First-principles data

According to LAK, C4 Ge1 Si3 Sn2 [P3m1, No. 156] (remark: doubtful: it includes the strain energy of another functional's geometry) has a heat of formation of 0.25 eV atom⁻¹.
At the DFT (PBE) level, As3 Cs1 Pb4 [P4/mmm, No. 123] shows a heat of formation of -0.11 eV atom⁻¹.
According to rSCAN, Ge2 Hf1 Ta1 [P4/mmm, No. 123] (remark: doubtful: it includes the strain energy of another functional's geometry) has a heat of formation of -0.31 eV atom⁻¹.
At the rev-vdW-DF2 level, Cu2 O4 W1 Zn1 [P4/mmm, No. 123] shows a heat of formation of -0.69 eV atom⁻¹.